DFT results

Within r2SCAN meta-GGA, Ti6AlGa2N3 (C2/c) is found to have an E_f of -1.26 eV atom⁻¹.
AuSi2 (Pbca) was studied in SG4, where its E_f equals -0.03 eV atom⁻¹.
Within SCAN, TiPdGe (F-43m) (remark: doubtful: it includes the strain energy of another functional's geometry) is found to have an E_f of -0.81 eV atom⁻¹.
Au3Sn (Fm-3m) was studied in r2SCAN meta-GGA, where its E_f equals 0.03 eV atom⁻¹.
Within r2SCAN+rVV10, Pb3Ni2S5 (Cmmm) is found to have an E_f of -0.41 eV atom⁻¹.
Cu2Al2Se2TeS (P1) was studied in r2SCAN meta-GGA, where its E_f equals -0.71 eV atom⁻¹.
Sc2MnCuSn4 (Amm2) was studied in WC (remark: doubtful: it includes the strain energy of another functional's geometry), where its E_f equals -0.30 eV atom⁻¹.
Within LAK, ScAuHg (P4/mmm) is found to have an E_f of -0.33 eV atom⁻¹.
Within RPA@r2SCAN, ZrPtGe4 (P2/m) (remark: doubtful: it includes the strain energy of another functional's geometry) is found to have an E_f of -0.04 eV atom⁻¹.
Ta6GaSi (P-6m2) was studied in PET-OMAD-S (machine-learned potential), where its E_f equals -0.13 eV atom⁻¹.
InB2N2As (Fmm2) was studied in r2SCAN+rVV10, where its E_f equals -0.31 eV atom⁻¹.
TiNbSn2As2 (P4mm) was studied in r2SCAN meta-GGA, where its E_f equals -0.22 eV atom⁻¹.